Simulation summary

A neutral In vacancy (site 2 of 2) in InGaAlN3 (space group P3m1) (36-atom cell) was studied in PBE, where its total spin moment ms of the cell equals 2.997 μB and its highest spin magnetic moment among all atomic sites equals 0.503 μB.

Zn_Mg in magnesium chromite (space group I4₁/amd) (1 in 4) was studied in LAK, where its total spin moment ms of the cell equals 0.000 μB and its highest spin magnetic moment among all atomic sites equals 2.832 μB.

Neutral Naᵢ in sodium tetrafluoroaurate(III) (space group I4/mcm) (24-atom cell) was studied in PBE (remark: doubtful), where its total spin moment ms of the cell equals 0.038 μB and its highest spin magnetic moment among all atomic sites equals 0.143 μB.

Neutral V_In (site 4 of 5) in ordered InP₀.₂As₀.₈ (space group Cm) (30-atom cell) was studied in r2SCAN (remark: doubtful: the moment doesn't fit the electron count, so bands are partly filled on this k-mesh), where its total spin moment ms of the cell equals 1.222 μB and its highest spin magnetic moment among all atomic sites equals 0.169 μB.

Within vdW-DF-cx, neutral V_Ge in ordered Ge₁.₅Si₁.₅N₄ (space group R3) (28-atom cell) is found to have a total spin moment ms of the cell of 3.999 μB and a highest spin magnetic moment among all atomic sites of 0.505 μB.

Ga_Ti (site 1 of 2) in Ti₅SiN₈ (space group I4̄) (1 in 10) was studied in r2SCAN, where its total spin moment ms of the cell equals 0.983 μB and its highest spin magnetic moment among all atomic sites equals 0.069 μB.

Neutral V_N (next to 1 Ga) in ordered Sr₃Al₀.₅Ga₀.₅N₃ (space group P6̄) (28-atom cell) was studied in PW91 (remark: doubtful: the moment doesn't fit the electron count, so bands are partly filled on this k-mesh), where its total spin moment ms of the cell equals 0.775 μB and its highest spin magnetic moment among all atomic sites equals 0.039 μB.

Within PBE, P_Se (site 1 of 2) in ordered MgS₀.₅Se₀.₅ (space group P3m1) (1 in 8) (remark: doubtful: the moment doesn't fit the electron count, so bands are partly filled on this k-mesh) is found to have a total spin moment ms of the cell of 0.778 μB and a highest spin magnetic moment among all atomic sites of 0.227 μB.

Sn_As in SrAs₂O₆ (space group P3̄1m) (1 in 6) was studied in RPBE, where its total spin moment ms of the cell equals 1 μB and its highest spin magnetic moment among all atomic sites equals 0.048 μB.

Neutral V_Tm in TmRbS₂ (space group R3̄m) (28-atom cell) was studied in PBEsol (remark: doubtful), where its total spin moment ms of the cell equals 14.14 μB and its highest spin magnetic moment among all atomic sites equals 1.678 μB.

Within PBE, N_O in Cu₂SrO₂ (space group Fddd) (1 in 12) is found to have a total spin moment ms of the cell of 1.002 μB and a highest spin magnetic moment among all atomic sites of 0.252 μB.

Within PBEsol, Zr_Sc (site 2 of 2) in BiSc₂LaO₆ (space group R3) (12.5% Zr) is found to have a total spin moment ms of the cell of 0.999 μB and a highest spin magnetic moment among all atomic sites of 0.366 μB.